Computed values

Formula  System  Functional  Remark  Core-level Zn 2p binding-energy shift (relative to its element's mean in the defect-free film) [eV]
InGaZnO4 (amorphous, quench rate = 270 K/ps)  Zn atom (neighbours O at 1.91, 1.97, 1.98, 2.16 and 2.47 Å; nearest metal In at 2.99 Å), defect-free, melt-quenched sample 1  r²SCAN ΔSCF  not checked against measurements; a learned potential made the glass  0.31
amorphous multicomponent oxide with In, Ga and Zn cations in a mole ratio of 4:2:3  Zn atom (neighbours O at 1.96, 2.01, 2.09, 2.12 and 2.16 Å; nearest metal Zn at 2.92 Å), defect-free, melt-quenched sample 4  LAK ΔSCF on r²SCAN geometries  not checked against measurements; a learned potential made the glass  -0.20
amorphous In-Ga-Zn oxide (In:Ga:Zn = 1:1:4)  Zn atom (neighbours O at 1.91, 1.91 and 1.99 Å; nearest metal Zn at 2.91 Å; 3.92 Å from the defect) at an O vacancy (charge +2; the missing O was bonded to 2 In, 1 Ga and 1 Zn; nearest metals In at 1.9 Å, Zn at 2.0 Å, Ga at 2.4 Å, In at 2.6 Å and Zn at 3.2 Å)  LAK ΔSCF on r²SCAN geometries  not checked against measurements; a learned potential made the glass; without the cell's charged background, about 0.2 eV higher per unit of positive charge  0.74
amorphous Ga-Zn-O with Ga:Zn = 1:5  Zn atom (with a share of the trapped electrons; neighbours O at 1.93 and 1.98 Å; nearest metal Zn at 2.53 Å; 1.45 Å from the defect) at an O vacancy (charge 0; the missing O was bonded to 4 Zn; nearest metals Zn at 1.5 Å, Zn at 1.7 Å, Zn at 2.0 Å, Zn at 2.1 Å and Zn at 2.8 Å)  HSE06 ΔSCF on r²SCAN geometries  not checked against measurements; a learned potential made the glass  0.63
amorphous In-Zn-O with In:Zn = 1:3  Zn atom (with a share of the trapped electrons; neighbours O at 1.99, 2.04 and 2.05 Å; nearest metal Zn at 2.37 Å; 2.03 Å from the defect) at interstitial H (charge -1; as a hydroxyl; nearest metals Zn at 2.0 Å, Zn at 2.2 Å, Zn at 2.6 Å, In at 2.6 Å and Zn at 2.7 Å)  LAK ΔSCF on r²SCAN geometries  not checked against measurements; a learned potential made the glass; it may ionize in a larger cell; metals trap two of the electrons, and in HSE06 such forms are almost never as stable as charge +1; without the cell's charged background, about 0.2 eV higher per unit of positive charge  -0.51